crystal & system & functional & remark & onset of the O K-edge absorption (where the cross-section reaches 0.25 Mb) [eV] & centroid of the O K-edge absorption (over 528 to 548 eV) [eV] & peak energy of the O K-edge absorption (1st of 2 peaks) [eV] & peak energy of the O K-edge absorption (2nd of 2 peaks) [eV] \\
\hline
non-crystalline InGaZnO$_{4}$ formed by cooling at 270 kelvin per picosecond & O atom (neighbours Ga at 1.84 Å (which has 4 O), Ga at 1.92 Å (4 O), In at 2.24 Å (5 O), In at 2.46 Å (6 O); 3.13 Å from the defect) at an O vacancy (charge +2; the missing O was bonded to 1 In, 1 Ga and 1 Zn; nearest metals Zn at 1.7 Å, In at 2.1 Å, Ga at 2.9 Å, Zn at 3.2 Å and Zn at 3.5 Å), 1 eV line broadening, absolute energy scale set by the measured peak of ZnO & r²SCAN with half a core hole & such values missed their lab check; a learned potential made the glass; includes a lasting rearrangement of the glass & 532.20 & 538.96 & 534.8 & 537.9 \\